First-principles data

Calculations on the loss of one H atom from adsorbed CH₂CH₂OH to the Ir(111) surface, leaving CH₂CHOH* and H* with harmonic transition-state theory on rev-vdW-DF2 (remark: this method missed its lab check on barriers) yield a log10 of the forward rate constant in s⁻¹ at 200 °C of 8.9, a log10 of the forward rate constant in s⁻¹ at 300 °C of 9.8, a log10 of the forward rate constant in s⁻¹ at 400 °C of 10.4 and a log₁₀(k_−1/s⁻¹), reverse step, per site with θ = 1 for each reacting adsorbate, T = 300 °C of 6.8.

Calculations on the loss of one Si atom from adsorbed SiOH to the Ru(101̄1) surface, leaving OH* and Si* with harmonic transition-state theory on optB88-vdW//rev-vdW-DF2 (remark: the same calculation in rev-vdW-DF2 missed its lab check on barriers) yield a log10 of the forward rate constant in s⁻¹ at 200 °C of -1.5, a log10 of the forward rate constant in s⁻¹ at 300 °C of 0.8, a log10 of the forward rate constant in s⁻¹ at 400 °C of 2.5 and a log₁₀(k_−1/s⁻¹), reverse step, per site with θ = 1 for each reacting adsorbate, T = 300 °C of 5.9.

With harmonic transition-state theory on optB88-vdW//rev-vdW-DF2, we obtain for the loss of one F atom from adsorbed SiH₂F to the Mo(321) surface, leaving SiH₂* and F* (remark: the same calculation in rev-vdW-DF2 missed its lab check on barriers) a log10 of the forward rate constant in s⁻¹ at 200 °C of 6.5, a log10 of the forward rate constant in s⁻¹ at 300 °C of 7.7, a log10 of the forward rate constant in s⁻¹ at 400 °C of 8.5 and a log₁₀(k_−1/s⁻¹), reverse step, per site with θ = 1 for each reacting adsorbate, T = 300 °C of 3.9.

With harmonic transition-state theory on r²SCAN+rVV10//rev-vdW-DF2, we obtain for the surface reaction cyclo[CH₂CH₂CH₂CH₂CH₂](ads) → cyclo[CH₂CH₂CH₂CH₂CH](ads) + H(ads) on Ni(111) (remark: the same calculation in rev-vdW-DF2 missed its lab check on barriers) a log10 of the forward rate constant in s⁻¹ at 200 °C of 4.5, a log10 of the forward rate constant in s⁻¹ at 300 °C of 5.9, a log10 of the forward rate constant in s⁻¹ at 400 °C of 6.8, a log₁₀(k_−1/s⁻¹), reverse step, per site with θ = 1 for each reacting adsorbate, T = 300 °C of 6.6 and a reactive sticking coefficient at 300 °C (log10) of -4.4.

With harmonic transition-state theory on optB88-vdW//rev-vdW-DF2, we obtain for CCHCHCHC_ads → CHCHCHC_ads + C_ads on TiSi₂(131) (C54 structure, Si/Ti termination, a < b < c) (remark: the same calculation in rev-vdW-DF2 missed its lab check on barriers) a log10 of the forward rate constant in s⁻¹ at 200 °C of -4.2, a log10 of the forward rate constant in s⁻¹ at 300 °C of -1.2 and a log10 of the forward rate constant in s⁻¹ at 400 °C of 1.0.

Calculations on CNH* → CN* + H* on the Si-terminated TaSi₂(101̄2) surface with harmonic transition-state theory on r²SCAN+rVV10//rev-vdW-DF2 (remark: the same calculation in rev-vdW-DF2 missed its lab check on barriers; the surface itself rearranges; the barrier may be far too high, as the path may not begin at the reactant's lowest pose) yield a log10 of the forward rate constant in s⁻¹ at 200 °C of 1.0, a log10 of the forward rate constant in s⁻¹ at 300 °C of 3.3, a log10 of the forward rate constant in s⁻¹ at 400 °C of 4.9 and a log₁₀(k_−1/s⁻¹), reverse step, per site with θ = 1 for each reacting adsorbate, T = 300 °C of 3.5.

With harmonic transition-state theory on optB88-vdW//rev-vdW-DF2, we obtain for *CH₃N(CH₂)CH₃ → *CH₃N(CH)CH₃ + *H on the Al/Ni-terminated NiAl(110) facet (remark: the same calculation in rev-vdW-DF2 missed its lab check on barriers) a log10 of the forward rate constant in s⁻¹ at 200 °C of 6.3, a log10 of the forward rate constant in s⁻¹ at 300 °C of 7.5, a log10 of the forward rate constant in s⁻¹ at 400 °C of 8.3 and a log₁₀(k_−1/s⁻¹), reverse step, per site with θ = 1 for each reacting adsorbate, T = 300 °C of 8.6.

With harmonic transition-state theory on r²SCAN+rVV10//rev-vdW-DF2, we obtain for the reaction Al(iPr-amd)(C2H5)* → Al(iPr-amd)* + C2H5* on Al-terminated θ-CuAl2(001) (iPr-amd: N,N'-diisopropylacetamidinate) (remark: the same calculation in rev-vdW-DF2 missed its lab check on barriers; the saddle has no imaginary mode on a rigid slab) a log10 of the forward rate constant in s⁻¹ at 200 °C of 6.2, a log10 of the forward rate constant in s⁻¹ at 300 °C of 7.2, a log10 of the forward rate constant in s⁻¹ at 400 °C of 7.9 and a log₁₀(k_−1/s⁻¹), reverse step, per site with θ = 1 for each reacting adsorbate, T = 300 °C of 7.9.

With harmonic transition-state theory on RPBE//rev-vdW-DF2, we obtain for cleavage of hydrogen from surface-bound SiH₃Br, with SiH₂Br and H both staying adsorbed, on tetragonal WSi₂(112) terminated by silicon (remark: the reactant is unbound in this method, so this means little) a log10 of the forward rate constant in s⁻¹ at 200 °C of 6.3, a log10 of the forward rate constant in s⁻¹ at 300 °C of 7.1 and a log10 of the forward rate constant in s⁻¹ at 400 °C of 7.7.

With harmonic transition-state theory on r²SCAN+rVV10//rev-vdW-DF2, we obtain for the surface reaction CH₃* + O* ⟶ CH₂* + OH* on the Pt(111) slab (remark: the same calculation in rev-vdW-DF2 missed its lab check on barriers) a log₁₀(k1/s⁻¹), forward step, per site with θ = 1 for each adsorbed reactant, T = 200 °C of -3.5, a log₁₀(k1/s⁻¹), forward step, per site with θ = 1 for each adsorbed reactant, T = 300 °C of -0.7, a log₁₀(k1/s⁻¹), forward step, per site with θ = 1 for each adsorbed reactant, T = 400 °C of 1.2 and a log₁₀(k_−1/s⁻¹), reverse step, per site with θ = 1 for each reacting adsorbate, T = 300 °C of 1.2.

With harmonic transition-state theory on rev-vdW-DF2, we obtain for the surface reaction WCl₅* + B* ⟶ WCl₄* + BCl* on the W(110) slab (remark: this method missed its lab check on barriers; the barrier may be far too high, as the path may not begin at the reactant's lowest pose; only an estimate, as no saddle converged) a log₁₀(k1/s⁻¹), forward step, per site with θ = 1 for each adsorbed reactant, T = 200 °C of 6.6, a log₁₀(k1/s⁻¹), forward step, per site with θ = 1 for each adsorbed reactant, T = 300 °C of 7.5, a log₁₀(k1/s⁻¹), forward step, per site with θ = 1 for each adsorbed reactant, T = 400 °C of 8.2 and a log₁₀(k_−1/s⁻¹), reverse step, per site with θ = 1 for each reacting adsorbate, T = 300 °C of 4.2.

With harmonic transition-state theory on optB88-vdW//rev-vdW-DF2, we obtain for the reaction SiH2Br* → SiH2* + Br* on Si-terminated TiSi(210) (axes b < c < a) (remark: the same calculation in rev-vdW-DF2 missed its lab check on barriers) a log10 of the forward rate constant in s⁻¹ at 200 °C of 12.3, a log10 of the forward rate constant in s⁻¹ at 300 °C of 12.3, a log10 of the forward rate constant in s⁻¹ at 400 °C of 12.4 and a log₁₀(k_−1/s⁻¹), reverse step, per site with θ = 1 for each reacting adsorbate, T = 300 °C of 11.0.

With harmonic transition-state theory on r²SCAN+rVV10//rev-vdW-DF2, we obtain for the reaction Rh(CH₂CHCH₂)* + H* → Rh* + CH₃CHCH₂* on Rh(211) (remark: the same calculation in rev-vdW-DF2 missed its lab check on barriers; the slab's lower magnetic state isn't used) a log₁₀(k1/s⁻¹), forward step, per site with θ = 1 for each adsorbed reactant, T = 200 °C of 4.8, a log₁₀(k1/s⁻¹), forward step, per site with θ = 1 for each adsorbed reactant, T = 300 °C of 6.3, a log₁₀(k1/s⁻¹), forward step, per site with θ = 1 for each adsorbed reactant, T = 400 °C of 7.3 and a log₁₀(k_−1/s⁻¹), reverse step, per site with θ = 1 for each reacting adsorbate, T = 300 °C of 11.0.

With harmonic transition-state theory on optB88-vdW//rev-vdW-DF2, we obtain for the reaction CH2NC* → CH2* + CN* on Ni/Si-terminated NiSi(010) (axes b < a < c) (remark: the same calculation in rev-vdW-DF2 missed its lab check on barriers) a log10 of the forward rate constant in s⁻¹ at 200 °C of 3.4, a log10 of the forward rate constant in s⁻¹ at 300 °C of 5.2, a log10 of the forward rate constant in s⁻¹ at 400 °C of 6.6 and a log₁₀(k_−1/s⁻¹), reverse step, per site with θ = 1 for each reacting adsorbate, T = 300 °C of -0.3.

With harmonic transition-state theory on optB88-vdW//rev-vdW-DF2, we obtain for the reaction Mo(NH3)F4* → Mo(NH3)F3* + F* on Mo/N-terminated β-Mo2N(001) (remark: the same calculation in rev-vdW-DF2 missed its lab check on barriers) a log10 of the forward rate constant in s⁻¹ at 200 °C of 1.9, a log10 of the forward rate constant in s⁻¹ at 300 °C of 3.8, a log10 of the forward rate constant in s⁻¹ at 400 °C of 5.2 and a log₁₀(k_−1/s⁻¹), reverse step, per site with θ = 1 for each reacting adsorbate, T = 300 °C of 5.3.

With harmonic transition-state theory on r²SCAN+rVV10//rev-vdW-DF2, we obtain for the reaction Al(CH3CH(CH3)O)(N(CH3)2)2* → Al(N(CH3)2)2* + CH3CH(CH3)O* on Al-terminated Al3Ti(110) (remark: the same calculation in rev-vdW-DF2 missed its lab check on barriers) a log10 of the forward rate constant in s⁻¹ at 200 °C of 5.2, a log10 of the forward rate constant in s⁻¹ at 300 °C of 6.6, a log10 of the forward rate constant in s⁻¹ at 400 °C of 7.6, a log₁₀(k_−1/s⁻¹), reverse step, per site with θ = 1 for each reacting adsorbate, T = 300 °C of 5.5 and a reactive sticking coefficient at 300 °C (log10) of 0.0.

Calculations on the reaction CoH(tmeda)Cl* + H* → Co(tmeda)Cl* + H2* on Al/Co-terminated CoAl(110) (tmeda: tetramethylethylenediamine) with harmonic transition-state theory on rev-vdW-DF2 (remark: this method missed its lab check on barriers; the program warned about an electronic state) yield a log₁₀(k1/s⁻¹), forward step, per site with θ = 1 for each adsorbed reactant, T = 200 °C of -6.0, a log₁₀(k1/s⁻¹), forward step, per site with θ = 1 for each adsorbed reactant, T = 300 °C of -2.5 and a log₁₀(k1/s⁻¹), forward step, per site with θ = 1 for each adsorbed reactant, T = 400 °C of -0.1.

With harmonic transition-state theory on RPBE//rev-vdW-DF2, we obtain for the elementary step SiCl* + H* → HCl* + Si* on CoSi(100) with mixed Co/Si termination a log₁₀(k1/s⁻¹), forward step, per site with θ = 1 for each adsorbed reactant, T = 200 °C of 2.5, a log₁₀(k1/s⁻¹), forward step, per site with θ = 1 for each adsorbed reactant, T = 300 °C of 4.4, a log₁₀(k1/s⁻¹), forward step, per site with θ = 1 for each adsorbed reactant, T = 400 °C of 5.7 and a log₁₀(k_−1/s⁻¹), reverse step, per site with θ = 1 for each reacting adsorbate, T = 300 °C of 11.1.

With harmonic transition-state theory on RPBE//rev-vdW-DF2, we obtain for *AlClF₂ → *AlClF + *F on the Al/Ir-terminated IrAl(110) facet a log10 of the forward rate constant in s⁻¹ at 200 °C of 5.8, a log10 of the forward rate constant in s⁻¹ at 300 °C of 7.1, a log10 of the forward rate constant in s⁻¹ at 400 °C of 8.0, a log₁₀(k_−1/s⁻¹), reverse step, per site with θ = 1 for each reacting adsorbate, T = 300 °C of 11.2 and a reactive sticking coefficient at 300 °C (log10) of 0.0.

With harmonic transition-state theory on rev-vdW-DF2, we obtain for decomposition of adsorbed CNH to adsorbed NH and adsorbed atomic carbon on the Cu(111) surface (remark: this method missed its lab check on barriers) a log10 of the forward rate constant in s⁻¹ at 200 °C of -16.7, a log10 of the forward rate constant in s⁻¹ at 300 °C of -11.9, a log10 of the forward rate constant in s⁻¹ at 400 °C of -8.4 and a log₁₀(k_−1/s⁻¹), reverse step, per site with θ = 1 for each reacting adsorbate, T = 300 °C of 6.7.

With harmonic transition-state theory on r²SCAN+rVV10//rev-vdW-DF2, we obtain for the reaction Ta(C2H5)Br4* → Ta(C2H4)Br4* + H* on Al-terminated Al3Ta(110) (remark: the same calculation in rev-vdW-DF2 missed its lab check on barriers; the barrier may be too low, as DFT didn't follow the whole path) a log10 of the forward rate constant in s⁻¹ at 200 °C of 5.3, a log10 of the forward rate constant in s⁻¹ at 300 °C of 6.6, a log10 of the forward rate constant in s⁻¹ at 400 °C of 7.5 and a log₁₀(k_−1/s⁻¹), reverse step, per site with θ = 1 for each reacting adsorbate, T = 300 °C of 10.1.

With harmonic transition-state theory on rev-vdW-DF2, we obtain for *CHC → *C2 + *H on the Al/Rh-terminated RhAl(110) facet (remark: this method missed its lab check on barriers) a log10 of the forward rate constant in s⁻¹ at 200 °C of 1.5, a log10 of the forward rate constant in s⁻¹ at 300 °C of 3.6, a log10 of the forward rate constant in s⁻¹ at 400 °C of 5.1 and a log₁₀(k_−1/s⁻¹), reverse step, per site with θ = 1 for each reacting adsorbate, T = 300 °C of 4.4.

With harmonic transition-state theory on r²SCAN+rVV10//rev-vdW-DF2, we obtain for the reaction Rh(Me-amd)* → Rh(CH3NC(CH2)NCH3)* + H* on Si-terminated MnP-type RhSi(011) (axes b < a < c) (Me-amd: N,N'-dimethylacetamidinate) (remark: the same calculation in rev-vdW-DF2 missed its lab check on barriers) a log10 of the forward rate constant in s⁻¹ at 200 °C of -1.8, a log10 of the forward rate constant in s⁻¹ at 300 °C of 0.5, a log10 of the forward rate constant in s⁻¹ at 400 °C of 2.2 and a log₁₀(k_−1/s⁻¹), reverse step, per site with θ = 1 for each reacting adsorbate, T = 300 °C of 1.9.

Calculations on the reaction SiH3CH3* → SiH2CH3* + H* on Si-terminated IrSi(011) (axes b < a < c) with harmonic transition-state theory on r²SCAN+rVV10//rev-vdW-DF2 (remark: the same calculation in rev-vdW-DF2 missed its lab check on barriers; the saddle has no imaginary mode on a rigid slab; it probably has a faster way to split; the saddle is mainly another motion than the bond's breaking) yield a log10 of the forward rate constant in s⁻¹ at 200 °C of 11.7, a log10 of the forward rate constant in s⁻¹ at 300 °C of 11.8, a log10 of the forward rate constant in s⁻¹ at 400 °C of 11.9, a log₁₀(k_−1/s⁻¹), reverse step, per site with θ = 1 for each reacting adsorbate, T = 300 °C of -3.4 and a reactive sticking coefficient at 300 °C (log10) of -0.1.

Calculations on the reaction SiHCl2* → SiHCl* + Cl* on Si-terminated tetragonal MoSi2(112) with harmonic transition-state theory on RPBE//rev-vdW-DF2 (remark: no saddle, as the path falls straight to the products) yield a log10 of the forward rate constant in s⁻¹ at 200 °C of 8.4, a log10 of the forward rate constant in s⁻¹ at 300 °C of 9.1, a log10 of the forward rate constant in s⁻¹ at 400 °C of 9.6 and a log₁₀(k_−1/s⁻¹), reverse step, per site with θ = 1 for each reacting adsorbate, T = 300 °C of 6.9.

Calculations on Pt(CH₃)₂(CO)* → Pt(CH₃)₂* + CO* on Si-terminated PtSi(011) (b < a < c) with harmonic transition-state theory on optB88-vdW//rev-vdW-DF2 (remark: the same calculation in rev-vdW-DF2 missed its lab check on barriers) yield a log10 of the forward rate constant in s⁻¹ at 200 °C of 9.4, a log10 of the forward rate constant in s⁻¹ at 300 °C of 10.0 and a log10 of the forward rate constant in s⁻¹ at 400 °C of 10.4.

Calculations on SiHCl* → SiCl* + H* on the Si-terminated NiSi₂(111) surface with harmonic transition-state theory on r²SCAN+rVV10//rev-vdW-DF2 (remark: the same calculation in rev-vdW-DF2 missed its lab check on barriers) yield a log10 of the forward rate constant in s⁻¹ at 200 °C of 9.9, a log10 of the forward rate constant in s⁻¹ at 300 °C of 10.5, a log10 of the forward rate constant in s⁻¹ at 400 °C of 10.9 and a log₁₀(k_−1/s⁻¹), reverse step, per site with θ = 1 for each reacting adsorbate, T = 300 °C of 9.7.

With harmonic transition-state theory on optB88-vdW//rev-vdW-DF2, we obtain for the reaction Ti(N(CH3)2)(NH2)* → Ti(N(CH3)2)* + NH2* on N/Ti-terminated TiN(100) (remark: the same calculation in rev-vdW-DF2 missed its lab check on barriers; the saddle has no imaginary mode on a rigid slab) a log10 of the forward rate constant in s⁻¹ at 200 °C of -9.3, a log10 of the forward rate constant in s⁻¹ at 300 °C of -5.5, a log10 of the forward rate constant in s⁻¹ at 400 °C of -2.8 and a log₁₀(k_−1/s⁻¹), reverse step, per site with θ = 1 for each reacting adsorbate, T = 300 °C of 10.3.

Calculations on CH₃* ⟶ CH₂* + H* at the Al-terminated (110) facet of γ-phase TiAl with harmonic transition-state theory on optB88-vdW//rev-vdW-DF2 (remark: the same calculation in rev-vdW-DF2 missed its lab check on barriers) yield a log10 of the forward rate constant in s⁻¹ at 200 °C of 2.6, a log10 of the forward rate constant in s⁻¹ at 300 °C of 4.1, a log10 of the forward rate constant in s⁻¹ at 400 °C of 5.2 and a log₁₀(k_−1/s⁻¹), reverse step, per site with θ = 1 for each reacting adsorbate, T = 300 °C of -0.3.

Calculations on the fragmentation of adsorbed SiCl₃OH into SiCl₃ and OH adspecies on Si-terminated Mo₃Si(110) with harmonic transition-state theory on r²SCAN+rVV10//rev-vdW-DF2 (remark: the same calculation in rev-vdW-DF2 missed its lab check on barriers; the barrier may be too low, as DFT didn't follow the whole path; DFT didn't follow the whole path) yield a log10 of the forward rate constant in s⁻¹ at 200 °C of 7.1, a log10 of the forward rate constant in s⁻¹ at 300 °C of 8.0, a log10 of the forward rate constant in s⁻¹ at 400 °C of 8.5, a log₁₀(k_−1/s⁻¹), reverse step, per site with θ = 1 for each reacting adsorbate, T = 300 °C of 3.8 and a reactive sticking coefficient at 300 °C (log10) of -3.7.

With harmonic transition-state theory on r²SCAN+rVV10//rev-vdW-DF2, we obtain for the surface reaction cyclo[CH₂CH₂CH₂CH₂CH₂CH](ads) → cyclo[CH₂CH₂CH₂CH₂CHCH](ads) + H(ads) on Co(0001) (remark: the same calculation in rev-vdW-DF2 missed its lab check on barriers) a log10 of the forward rate constant in s⁻¹ at 200 °C of 11.2, a log10 of the forward rate constant in s⁻¹ at 300 °C of 11.5, a log10 of the forward rate constant in s⁻¹ at 400 °C of 11.8 and a log₁₀(k_−1/s⁻¹), reverse step, per site with θ = 1 for each reacting adsorbate, T = 300 °C of 6.4.